Simulation summary

With r2SCAN meta-GGA, we obtain for Hf2Co6C (Fm-3m) (AFM stacking of FM (111) layers) a magnetic moment per atom of 0.00 μB per atom.

With DD-r2SCANH, we obtain for Li2MnCl4 (I-42m) a magnetic moment per atom of 0.71 μB per atom.

With HSE06 hybrid DFT, we obtain for V2SnO6 (P-31m) (AFM stacking of FM (11-20) layers) a magnetic moment per atom of 0.00 μB per atom.

Calculations on NiCu (P3m1) with DFT-LDA yield a magnetic moment per atom of 0.19 μB per atom.

Calculations on YMn2Sn2 (I4/mmm) with WC (remark: not the ground state) yield a magnetic moment per atom of 1.45 μB per atom.

Calculations on FeOI (P2/c) with DFT-LDA yield a magnetic moment per atom of 0.00 μB per atom.

Calculations on Ta3NbFe4Co4Ga4 (P-43m) (under an applied pressure of 2 GPa) with DFT (PBEsol) yield a magnetic moment per atom of 0.25 μB per atom.

With optB88-vdW, we obtain for Ca2OsBiO6 (R-3) a magnetic moment per atom of 0.29 μB per atom.

With PBEsol+SOC, we obtain for LiNiI4 (P2/m) a magnetic moment per atom of 0.18 μB per atom.

Calculations on MoMnIrGe (F-43m) (-1% uniaxial deformation along [001]) with DFT (PBEsol) (remark: doubtful) yield a magnetic moment per atom of 0.53 μB per atom.

Calculations on TaCrAl6 (P4/mmm) with r2SCAN meta-GGA yield a magnetic moment per atom of 0.23 μB per atom.

Calculations on CoPd2 (Cmcm) (spins up-down-up-down) with DFT-LDA yield a magnetic moment per atom of 0.00 μB per atom.

Calculations on LiVC2O6 (R-3) with rMS-RPBEl yield a magnetic moment per atom of 0.20 μB per atom.

With HSE06 hybrid DFT, we obtain for Fe6Co (R-3m) (at 3 GPa) a magnetic moment per atom of 2.61 μB per atom.

With r2SCAN meta-GGA, we obtain for ErAuZn4 (F-43m) a magnetic moment per atom of 0.48 μB per atom.

With OFR2, we obtain for fcc Ni (+1.5% [111] uniaxial strain, lateral dimensions fixed) a magnetic moment per atom of 0.68 μB per atom. Experimentally, unstrained Ni (Fm-3m) has a saturation moment per atom of 0.605 μB (0 K, absolute saturation).